Simulation summary

compound  symmetry  method  shear modulus [GPa]  Young's modulus [GPa]  Poisson ratio  density [g/cm³]  hydrostatic bulk modulus [GPa]  universal anisotropy index  experimental value
Hf5ZrN5  C2/m  r2SCAN  141  356  0.26  12.5  247  0.05  -
TiNb2Sb  P42/mmc  r2SCAN  42.9  118  0.38  8.13  161  4.2  -
Nb3V  Fm-3m  r2SCAN  40.2  111  0.38  7.95  157  1.0  -
Al19CrO30  P1  r2SCAN+U  162  401  0.24  4.05  255  0.12  -
BaZnCo2F8  P-1  r2SCAN+U  23.6  61.6  0.31  4.58  47.1  1.5  -
Ni3Sb(PO4)4  Pm  r2SCAN+U  52.3  124  0.19  4.23  66.0  0.23  -
Sc3Cu2Zn9  Immm  r2SCAN  36.5  97.3  0.33  6.48  96.7  2.2  -
Sr3ZnAl4  Pmmn  r2SCAN  23.1  57.7  0.25  3.23  37.2  1.3  -
Ni9Sn2Ge  P4/mmm  r2SCAN  88.6  231  0.30  9.63  195  0.38  -
Zn4P6N12S  I-43m  r2SCAN  87.4  223  0.28  3.93  165  0.22  density = 3.86 g/cm³ (cubic, X-ray density from lattice parameter)
NdAg2Ge2  I4/mmm  r2SCAN  47.8  122  0.28  8.27  91.0  0.14  -
Ni2Al2Se5  P-3m1  r2SCAN+rVV10  24.5  62.1  0.27  4.99  40.5  2.0  -
NaGaPH  P3m1  r2SCAN  29.5  71.3  0.21  3.00  34.5  1.6  -
Ba3Pd4In4  Immm  r2SCAN  18.6  50.4  0.36  7.62  57.5  3.0  -
BaCa2LaCo  P4/mmm  r2SCAN  16.2  39.1  0.21  3.70  22.0  0.51  -
TiIrCuGa  F-43m  r2SCAN  42.4  119  0.40  11.1  196  6.7  -
KNa2FeO3  Pnma  r2SCAN+U  31.9  81.4  0.28  3.05  60.4  0.07  -
Ca2MnAlS5  Cmc21  r2SCAN  26.4  67.6  0.28  2.86  50.4  0.84  -
Cu3SnSe2S2  C2  r2SCAN  26.3  70.4  0.34  5.33  74.0  0.94  -
BaSrCa2Se4  P2/m  r2SCAN+rVV10  30.4  75.4  0.24  4.38  48.1  0.61  -
BaCaMgAsP  Cmc21  r2SCAN+rVV10  29.9  73.7  0.23  3.76  43.8  0.68  -
NiCoGeO4  Imma  r2SCAN+U  84.4  222  0.32  5.93  202  0.05  -
Ta3Nb2Mo2  R-3m  r2SCAN  55.6  153  0.38  12.7  210  1.0  -
Ga2SbTe4  P4/nnc  r2SCAN+rVV10  17.8  42.2  0.19  5.68  22.0  0.23  -